Calculated properties

At the r2SCAN level, W at the bcc Mo Σ11 (332)[1-10] symmetric tilt boundary (solute at its minimum-energy site, area per solute 0.93 nm²) shows a shortest W-Mo distance from the solute of 2.72 Å, a Bader charge of the W solute of -0.17 e and a Voronoi volume of the W solute of 15.8 Å³.